Calculated properties

PET-OMAD-S (machine-learned potential) gives MgZrIrGa (space group F-43m) (remark: without LO-TO splitting) a maximum zone-center phonon frequency (no LO-TO splitting) of 301 1/cm. optPBE-vdW predicts that SrMgPt2Al (space group I-4m2) (at the lattice parameters of CaMgPt2Al) (remark: without LO-TO splitting) has a maximum zone-center phonon frequency (no LO-TO splitting) of 333 1/cm. SevenNet-0 (machine-learned potential) predicts that Ca3Zn2P4 (space group C2/m) (remark: without LO-TO splitting) has a maximum zone-center phonon frequency (no LO-TO splitting) of 329 1/cm. DFT-r2SCAN gives AlBP2 (space group R3m) (4 GPa) (remark: without LO-TO splitting) a maximum zone-center phonon frequency (no LO-TO splitting) of 732 1/cm. PET-OMAD-S (machine-learned potential) gives InScAu2Si2 (space group P-6m2) (remark: without LO-TO splitting) a maximum zone-center phonon frequency (no LO-TO splitting) of 320 1/cm. DFT-PBEsol gives Sc2InN3 (space group I4/mmm) (10 GPa) (remark: without LO-TO splitting) a maximum zone-center phonon frequency (no LO-TO splitting) of 602 1/cm. DFT-r2SCAN predicts that Li3CeBi2 (space group P-3m1) (-1.5% biaxial strain parallel to (10-10)) (remark: without LO-TO splitting) has a maximum zone-center phonon frequency (no LO-TO splitting) of 363 1/cm. DFT (LDA) predicts that sulfur(VI) fluoride (SF6) (space group Im-3m) (8 GPa) (remark: without LO-TO splitting) has a maximum zone-center phonon frequency (no LO-TO splitting) of 915 1/cm. DFT-HSE06 predicts that scandium orthotantalate (ScTaO4) (space group C2/m) (remark: without LO-TO splitting) has a maximum zone-center phonon frequency (no LO-TO splitting) of 887 1/cm. DFT-HSE06 predicts that CuAgCoBr4 (space group I-4) (+3% uniaxial deformation along [110]) (remark: without LO-TO splitting) has a maximum zone-center phonon frequency (no LO-TO splitting) of 233 1/cm. DFT-PBEsol predicts that RuRhPtAl3 (space group Amm2) (under biaxial strain of +3% in the (001) plane, other dimensions fixed) (remark: without LO-TO splitting) has a maximum zone-center phonon frequency (no LO-TO splitting) of 326 1/cm. DFT-PBEsol gives RbCdIrBr4Cl2 (space group C2) (+1.2% biaxial strain parallel to (100)) (remark: without LO-TO splitting) a maximum zone-center phonon frequency (no LO-TO splitting) of 319 1/cm.